{"compound": "Si₂GeAl", "space_group": "No. 8", "method": "LAK", "volume [Å³/atom]": 17.2}
{"compound": "CuPtMo₅Nb", "space_group": "No. 25", "method": "HSE", "density of states within about 0.2 eV of the Fermi level [states/eV per atom]": 0.829}
{"compound": "Pd₂LaSrSb₂", "space_group": "No. 164", "method": "HSE", "computed band gap [eV]": 0.00}
{"compound": "Hf₂Lu₂O₇ pyrochlore", "method": "DD-RSH-CAM", "computed smallest direct gap [eV]": 5.612}
{"compound": "FeInF₆", "space_group": "No. 2", "system": "-1.5% [11-20] uniaxial strain", "method": "r²SCAN", "highest zone-centre vibration of the computed cell [cm⁻¹]": 609.6, "largest spin moment on one atom [μB]": 4.189}
{"compound": "Al₃Ga₂Sb₅", "space_group": "No. 44", "method": "GGA-PBEsol", "remark": "without LO-TO splitting", "top optical phonon [cm-1]": 317}
{"compound": "TlScTe₂", "space_group": "No. 166", "method": "PET-OMat-S (machine-learned potential)", "volume [Å³/atom]": 32.2}
{"compound": "L12 VNi3", "space_group": "Pm-3m", "method": "SevenNet-l3i5 (machine-learned potential)", "remark": "without LO-TO splitting", "top optical phonon [cm-1]": 275}
{"compound": "Al₂BAs₃", "space_group": "No. 156", "method": "r²SCAN", "computed smallest direct gap [eV]": 0.703}
{"compound": "SrPbSe2", "space_group": "P4/mmm", "method": "PET-OMat-S (machine-learned potential)", "shear modulus (Hill average) [GPa]": 25.11, "Young's modulus (Hill average) [GPa]": 62.81, "elastic constant C11 [GPa]": 73.90, "elastic constant C12 [GPa]": 37.87, "elastic constant C13 [GPa]": 13.11, "elastic constant C33 [GPa]": 102.2}
{"compound": "AgRbTe", "space_group": "No. 194", "method": "r²SCAN", "mean electron mass [m_e]": 0.11}
{"compound": "NiPtRu₂", "space_group": "No. 65", "system": "+2.4% (100) biaxial strain, out-of-plane dimension fixed", "method": "HSE", "density of states within about 0.2 eV of the Fermi level [states/eV per atom]": 0.951, "mean Fermi velocity [10⁵ m/s]": 5.183, "energy relative to the unstrained cell [meV/atom]": 30.26, "mean in-plane stress, positive in tension [GPa]": 14.16}
{"compound": "TlAgGeF₆", "space_group": "No. 149", "system": "-4.5% (0001) biaxial strain, out-of-plane dimension fixed", "method": "HSE", "computed smallest direct gap [eV]": 4.996}
{"compound": "RuTi₂Hf", "space_group": "No. 123", "method": "PET-OMat-S (machine-learned potential)", "energy of formation [eV/atom]": -0.34}
{"compound": "CuAgNa₂Te₂", "space_group": "No. 187", "method": "PET-MAD-S 1.6+D3(BJ) (machine-learned potential)", "energy of formation [eV/atom]": -0.58}
{"compound": "MgAcGeBr", "space_group": "R-3m", "system": "at 1.5 GPa", "method": "HSE06+D3(BJ)", "lowest optical phonon at the zone centre (negative if imaginary) [cm⁻¹]": 41.15}
{"compound": "Au₂Si", "space_group": "No. 225", "method": "r²SCAN", "volume [Å³/atom]": 17.9}
{"compound": "ZnPtHfMg", "space_group": "No. 216", "system": "P = 15 GPa", "method": "HSE", "lowest optical phonon at the zone centre (negative if imaginary) [cm⁻¹]": 121.3}
{"compound": "Mg2CaBN3", "space_group": "P63/mmc", "system": "-0.5% biaxial strain in the (0001) plane", "method": "HSE", "lowest optical phonon at the zone centre (negative if imaginary) [cm⁻¹]": 48.76}
{"compound": "Mg2Hg4Se3S3", "space_group": "P1", "method": "GGA-PBEsol", "energy of formation [eV/atom]": -0.57}
{"compound": "YTi2", "space_group": "R-3m", "method": "r²SCAN", "density [g/cm³]": 4.721, "mean distance to the nearest neighbour [Å]": 2.916, "lattice constant a [Å]": 3.157, "lattice constant c [Å]": 22.57, "mean distance from the Ti site to its 12 nearest neighbours [Å]": 3.092}
{"compound": "Mg₅SeS₂Te₂", "space_group": "No. 44", "method": "r²SCAN", "energy of formation [eV/atom]": -1.35}
{"compound": "AlGa₃P₂As₂", "space_group": "No. 160", "method": "HSE", "computed smallest direct gap [eV]": 2.033}
{"compound": "Ga₂AlB₆", "space_group": "No. 166", "method": "r²SCAN", "remark": "doubtful", "highest zone-centre vibration of the computed cell [cm⁻¹]": 932.3}